According to r2SCAN+rVV10//rev-vdW-DF2, Ti(CH2)(CH3)Cp2 adsorbed on Si/Ti-terminated C54-TiSi2(131) (axes a < b < c) (remark: the same calculation in rev-vdW-DF2 missed its lab check) has a ΔE<sub>f</sub> (vs. Ti(s), CH<sub>4</sub>(g), H<sub>2</sub>(g)) of 11.17 eV.

According to harmonic transition-state theory on RPBE//rev-vdW-DF2, RuF(ads) → Ru(ads) + F(ads) on B-covered Ru(0001) (23.6 B atoms/nm²) (slab cell with a surface area of 1.02 nm²) (remark: the surface itself rearranges; the layer rearranges into a lower form than its reference; the layer has a lower arrangement that the search missed; the search may have missed a lower arrangement of the layer; only an estimate, as no saddle converged) has a log10 of the reverse rate coefficient in s⁻¹ per surface site at 300 °C, for unit coverages of the reacting species of 6.5.

At the CCSD(T)//ωB97X-D3(BJ) level, gaseous RuBr2(CO)2 (name: dibromodicarbonylruthenium) (remark: not checked against measurements; a ground state's spin is unsure) shows an AIE of 9.08 eV.

According to TASK on r2SCAN geometries, F-43m InP containing 7.3×10²⁰ cm⁻³ of C_P defects (3.7% of P sites) (neutral dopants in a periodic supercell, lattice constants fixed at the undoped r2SCAN+rVV10 values, without SOC) (remark: the same calculation in HSE06 missed its lab check) has a calculated change in the gap between the host-like VBM and CBM on doping of -0.221 eV.

At the r2SCAN+rVV10 level, the reaction Hthd → thd* + H* (by O-H scission; Hthd = 2,2,6,6-tetramethyl-3,5-heptanedione (enol)) on a-HfO<sub>2</sub> with a surface OH coverage of 6.7 per nm² (in-plane cell area 2.39 nm²) (remark: one patch of a glass that a learned potential made; other bonds change too) shows a length of the new H-O bond in the product of 1.01 Å and a length of the new O-Hf bond in the product of 2.20 Å.

According to harmonic transition-state theory on r2SCAN+rVV10//rev-vdW-DF2, H atom transfer from adsorbed SiH<sub>3</sub>N(CH<sub>3</sub>)<sub>2</sub> to the Si-terminated (112) surface of tetragonal MoSi<sub>2</sub>, leaving SiH<sub>2</sub>N(CH<sub>3</sub>)<sub>2</sub>* (remark: the same calculation in rev-vdW-DF2 missed its lab check on barriers; the saddle has no imaginary mode on a rigid slab) has a decadic logarithm of the forward rate coefficient in s⁻¹ at 200 °C of 7.4, a decadic logarithm of the forward rate coefficient in s⁻¹ at 300 °C of 8.1, a decadic logarithm of the forward rate coefficient in s⁻¹ at 400 °C of 8.6, a log10 of the reverse rate coefficient in s⁻¹ per surface site at 300 °C, for unit coverages of the reacting species of -1.3 and a log10 of the reactive sticking probability at 300 °C of 0.0.

At the DD-PBE0 level, N_O in low-density a-InGaZnO<sub>4</sub> (5.53 g/cm³) (O site, original bond lengths 1.88 Å (Ga) and 1.96, 2.03, 2.12 Å (Zn), Fermi energy at the CBM, relative to ½N<sub>2</sub> and ½O<sub>2</sub>) (remark: a learned potential made the glass; not checked against measurements, and a related check on crystals missed; a single hole may be bound too weakly; one site in one model; includes a lasting rearrangement of the glass) shows an E<sub>form</sub>, charge state 0 of 4.65 eV.

According to RPBE, Co-site S in cubic cobalt disilicide (CoSi<sub>2</sub>) (Fm-3m, #225) (remark: not checked against measurements) has a formation energy above that of the most favorable S site, at the Co-rich extreme where the formation energy of a native defect falls to zero of 0.67 eV, a formation energy above that of the most favorable S site, at the Si-rich extreme where the formation energy of a native defect falls to zero of 0.00 eV and a formation energy relative to the most stable S site, at the midpoint of the chemical potential range of 0.00 eV.

According to DD-PBE0 on HSE06 geometries, a silicon–carbon divacancy (v<sub>Si</sub>–v<sub>C</sub>) in 4H-silicon carbide (P6<sub>3</sub>mc, #186) (4H polytype, charge -1, spin 1/2, on the quasi-cubic site of C and the quasi-cubic site of Si, about Cs symmetry, nucleus: C with 3 Si at 1.78 to 1.81 Å, 3.31 Å from the atom with the most spin, mean of 2 alike) has a ¹³C Fermi contact term a of 24.6 MHz, a dipolar ¹³C hyperfine coupling constant T (A∥ = a<sub>iso</sub> + 2T) of 9.52 MHz and a spin-up minus spin-down electron count in the atom's Voronoi cell of 0.104 electrons.

At the r2SCAN+rVV10 level, the reaction Ru(tmm)(CO)3 → Ru(tmm)(CO)2* + CO (Ru(tmm)(CO)3 = tricarbonyl(trimethylenemethane)ruthenium) at a full inhibitor layer of benzotriazole (bound by benzotriazole + NH2* → C6H4N3* + NH3; 3.4 per nm²), less one molecule per cell, on a-Si<sub>3</sub>N<sub>4</sub> with an areal density of 4.3 per nm² for NH<sub>2</sub> and 4.3 per nm² for NH (in-plane cell area 1.16 nm²) (remark: not checked against measurements; its edge-sharing tetrahedra may be unusually reactive; one patch of a glass that a learned potential made; the slab has a lower form) shows an energy change of reaction from isolated reactants to adsorbed products of 0.55 eV and a reaction energy from the separated reactants to the separated products of 0.70 eV.

According to ωB97X-D3(BJ), gaseous SnCl3(OEt)⁻ (doublet, anion of: trichloro(ethoxo)tin) has a maximum Cl-Sn-O angle of 99 degrees.

At the r2SCAN+rVV10 level, wurtzite Zn0.67Mg0.33O with Sr on 4.17% of the cation sites (stress-free, one quasi-random Zn30Mg16Sr2O48 cell) shows an average Born dynamical charge of Zn transverse to the c axis of 2.01 e, a mean BEC of Zn along c of 2.05 e, an average Born dynamical charge of Mg transverse to the c axis of 1.89 e, a mean BEC of Mg along c of 1.97 e, an average Born dynamical charge of Sr transverse to the c axis of 2.34 e and a mean BEC of Sr along c of 2.39 e.